Computed values

- GaAsS₄ [P2₁/c, monoclinic]: r2SCAN+rVV10 interlayer spacing in the crystal 6.06 angstrom, closest atomic contact between neighboring layers 3.41 angstrom
- C₁₄H₁₀Br₂Cu₂N₄ [P2₁/c, monoclinic]: r2SCAN+rVV10 interlayer spacing in the crystal 6.24 angstrom, closest atomic contact between neighboring layers 2.64 angstrom
- CuAuTe [C2/m, monoclinic]: r2SCAN+rVV10 interlayer spacing in the crystal 7.71 angstrom, closest atomic contact between neighboring layers 3.82 angstrom
- AuTe₂S [P-1, triclinic]: r2SCAN+rVV10 interlayer spacing in the crystal 8.09 angstrom, closest atomic contact between neighboring layers 3.29 angstrom
- Pd(NO3)2 [P21/c]: r2SCAN+rVV10 interlayer spacing in the crystal 4.37 angstrom, closest atomic contact between neighboring layers 2.71 angstrom
- FeSe [P4/nmm, tetragonal]: r2SCAN+rVV10 interlayer spacing in the crystal 5.50 angstrom, closest atomic contact between neighboring layers 3.76 angstrom
- NbOF₃ [Cmcm, orthorhombic]: r2SCAN+rVV10 interlayer spacing in the crystal 4.09 angstrom, closest atomic contact between neighboring layers 2.82 angstrom
- SrAt₃ [P2₁/m, monoclinic]: r2SCAN+rVV10 interlayer spacing in the crystal 10.95 angstrom, closest atomic contact between neighboring layers 4.40 angstrom
- NbNiTe₂ [P2₁/c, monoclinic]: r2SCAN+rVV10 interlayer spacing in the crystal 7.32 angstrom, closest atomic contact between neighboring layers 3.89 angstrom
- Au₂O(TeO₃)₂ [Pba2, orthorhombic]: r2SCAN+rVV10 interlayer spacing in the crystal 3.97 angstrom, closest atomic contact between neighboring layers 2.79 angstrom
- Cd₂BrCl₃ [Pm, monoclinic]: r2SCAN+rVV10 interlayer spacing in the crystal 5.97 angstrom, closest atomic contact between neighboring layers 3.70 angstrom
- CrGeOS [R3m, rhombohedral]: r2SCAN+rVV10 interlayer spacing in the crystal 7.66 angstrom, closest atomic contact between neighboring layers 3.52 angstrom
- ScHfTe₄ [P2/m, monoclinic]: r2SCAN+rVV10 interlayer spacing in the crystal 6.66 angstrom, closest atomic contact between neighboring layers 3.88 angstrom
- GaSe₂ [P-1, triclinic]: r2SCAN+rVV10 interlayer spacing in the crystal 5.40 angstrom, closest atomic contact between neighboring layers 3.57 angstrom
- TaNi₂S₃ [P2₁/m, monoclinic]: r2SCAN+rVV10 interlayer spacing in the crystal 5.79 angstrom, closest atomic contact between neighboring layers 3.43 angstrom
- Ba6IrPd [C2/m]: r2SCAN+rVV10 interlayer spacing in the crystal 6.77 angstrom, closest atomic contact between neighboring layers 4.64 angstrom